1. PdMnS<sub>2</sub> [No. 166], (10-10) face, 4.5 Å film: MACE-MPA-0 (machine-learned potential) γ<sub>surf</sub> 0.75 J m-2
2. Zn<sub>3</sub>Ti<sub>3</sub>N [No. 227]: PBEsol+DMFT max. long-lived d moment (PM state) 0.237 μB, instantaneous d-shell moment (maximum over sites) 1.636 μB